DFT results

Q: What does hybrid DFT (HSE06) give for VNbSiGe [Pmm2] (on the lattice of TiNbSiGe)?
A: The theoretical electronic band gap is 0.00 eV.